Computed values

MgAg2SnTe3Se (space group Cm, No. 8) / hybrid DFT (HSE06) / average bond length from Te to its 4 closest atoms: 2.795 Å / average bond length from Se to its 4 closest atoms: 2.633 Å
CrRu2 (space group P63/mmc, No. 194) / PET-OMat-S (machine-learned potential) / lowest ω_opt(Γ) (< 0 if imaginary): 139.0 cm-1
(001)-oriented CaZnSn surface (space group Pnma, No. 62), d_slab = 4.0 Å / HSEsol / calculated VBM–CBM gap: 0.80 eV
Y4N2STe2 (space group C2/m, No. 12), point defect H_i×, 27-atom supercell / DFT-PBEsol (remark: doubtful) / total spin magnetic moment of the cell: 0.205 μB / largest single-site spin moment (m_max): 0.011 μB
Hf2MnIr2NiAl2 (space group P-4m2, No. 115) / DFT-PBEsol / density of states within about 0.4 eV of the Fermi energy: 0.558 states/eV per atom
Y2ZrZn3 (space group P-3m1, No. 164) / DFT (r2SCAN) / cell parameter a: 4.913 Å / lattice constant c: 6.045 Å / volumetric mass density: 6.113 g/cm^3 / average nearest-neighbor distance: 2.965 Å / separation of the closest pair of atoms: 2.943 Å
(100)-oriented PdAg3 surface (space group Pmmn, No. 59), d_slab = 4.7 Å / r2SCAN+SOC / density of states within about 0.2 eV of the Fermi energy: 0.343 states/eV per atom
Si6C5Ge (space group Pm), N substituting for C (site 3 of 5), 1 in 10 / DFT (r2SCAN) / cell parameter a: 5.615 Å / b: 3.153 Å / lattice constant c: 7.899 Å / average distance from the impurity site to the 4 nearest atoms: 1.958 Å / per-atom volume change ΔV/V0: -0.712 %
(101)-oriented NbRh5In4 surface (space group P4/mmm, No. 123), d_slab = 11.9 Å / HISS / calculated VBM–CBM gap: 0.00 eV
(100)-oriented Rb2AgNbS4 surface (space group Fddd, No. 70), d_slab = 7.3 Å / DFT-PBEsol / surface formation energy: 1.01 J m⁻²
Ge7Si (space group Pm) / DFT (r2SCAN) / cell parameter a: 6.873 Å / b: 3.976 Å / lattice constant c: 13.12 Å
ordered Ta0.5Nb0.5MoC (space group P3m1, No. 156), point defect B_i×, 24-atom host supercell, chemical potentials taken from the elemental phases / PET-OMAD-S (machine-learned potential) / E_f: -0.07 eV